HfO2 layer on the (0001) surface of GaN, mean line of the regular Ga atoms inside the GaN in a stack by PBEsol ΔSCF on HSE06 geometries (remark: one small model of the interface) => solid-minus-gas difference in gallium 2p binding energy, taken from the top of the GaN valence band for the solid and from the vacuum level for GaCl3 gas -10.23 eV
Al2O3 on arsenic-terminated (001) GaAs, mean line of the regular Ga atoms inside the GaAs in a stack by PBEsol ΔSCF on HSE06 geometries (remark: one small model of the interface) => solid-minus-gas difference in gallium 2p binding energy, taken from the top of the GaAs valence band for the solid and from the vacuum level for GaCl3 gas -9.17 eV
β-phase Ga2O3(-201) with an amorphous SiO2 overlayer, mean line of the regular Ga atoms inside the β-Ga2O3 in a stack by PBEsol ΔSCF on HSE06 geometries (remark: one small model of the interface) => difference of the Ga 2p binding energy from that of gaseous GaCl3 (the solid's counted from the valence band maximum of β-Ga2O3, and the gas's from the vacuum level) -10.39 eV
Al0.25Ga0.75N with Si3N4 films on its polar faces, mean line of the regular Ga atoms inside the Al0.25Ga0.75N in a stack by PBEsol ΔSCF on HSE06 geometries (remark: one small model of the interface) => solid-minus-gas difference in gallium 2p binding energy, taken from the top of the Al0.25Ga0.75N valence band for the solid and from the vacuum level for GaCl3 gas -10.37 eV